Calculated properties

r2SCAN predicts that EuHBr (No. 129) has a H quadrupolar coupling constant CQ (absolute value) of 0.0011 MHz, a highest ν_NQR(H) of 0.0008 MHz, a main component Vzz of the EFG tensor at Br of -1.38 ×10²¹ V/m², a ηQ(Br) of 0.00, a Br quadrupolar coupling constant CQ (absolute value) of 10.3 MHz and a highest ν_NQR(Br) of 5.16 MHz.